With r2SCAN+rVV10, we obtain for Cs7Ca2H11 in C2/m a modulus of rigidity of 8 GPa and a Young's modulus of 21 GPa.
With r2SCAN meta-GGA, we obtain for Sr2PtHfO6 in P21/c (NM calculation) a density of 8.27 g/cm3 and an atomisation energy per atom of 5.97 eV/atom.
With the study of a defect (r2SCAN, along one configuration coordinate), we obtain for iron replacing cobalt in CoSbS in P213 a Huang-Rhys factor of the defect of 4.6 and a room-temperature linewidth of the acceptor emission band of 0.20 eV.
With r2SCAN meta-GGA, we obtain for NaMg2Ta3Re2 in P4/mmm a theoretical band gap of 0.00 eV.
Calculations on ordered InSb0.5P0.5 in I-42d with HSE06 hybrid DFT yield a theoretical band gap of 0.75 eV.
Calculations on a (100)-oriented surface of CoRuSiP in Pmn21 (NM calculation) with r2SCAN meta-GGA yield a work function Φ of 4.78 eV.
With HSEsol, we obtain for Cd4In2Te7 in C2 a theoretical direct gap Eg^dir of 1.10 eV, a density of 5.83 g/cm3 and an energy relative to the most stable decomposition products of 53 meV atom⁻¹.
Calculations on Pd2Al5 in I4/mmm with DFT (PBEsol) yield a modulus of rigidity of 40 GPa and a Young's modulus of 108 GPa.
With r2SCAN meta-GGA, we obtain for LiZnN in F-43m a density of 4.98 g/cm3, an energy relative to the most stable decomposition products of -96 meV atom⁻¹ and an atomisation energy per atom of 3.00 eV/atom. Measurements on it find a density of 4.61 g/cm³ (antifluorite type).
Calculations on CdSiP2 in Pna21 with r2SCAN meta-GGA yield a net magnetic moment μ of 0.00 μB per atom.
With r2SCAN meta-GGA, we obtain for Mg5InGa6Al3Te20 in C2 a bulk modulus B of 29 GPa.
With r2SCAN meta-GGA, we obtain for a (11-21)-oriented surface of Sc2SnO in P3121 a surface energy γ of 1.06 J/m2.
Calculations on Pd16BBi7 in P1 with r2SCAN meta-GGA yield a volume of 18.3 A^3/atom.
Calculations on a neutral O vacancy in Ba8Lu3HfTa4O24 in Pm-3m with r2SCAN meta-GGA yield a change in net magnetic moment per vacancy of 0.99 μ_B.
With r2SCAN+rVV10, we obtain for CsIn4Sb5 in Pm (remark: with most of the surface rearranged) a weighted surface energy of the Wulff shape of 0.41 J/m2, a Wulff area fraction of the main facet family of 39 %, an equilibrium crystal shape (ECS) flatness of 1.52, a degree of elongation of the equilibrium particle shape of 1.01, a sphericity of the Wulff shape of 0.87 and an E_f of a 5 nm nanoparticle of -0.135 eV/atom.
With r2SCAN meta-GGA, we obtain for a (10-14)-oriented surface of Sc2C in R-3m a work function Φ of 3.07 eV.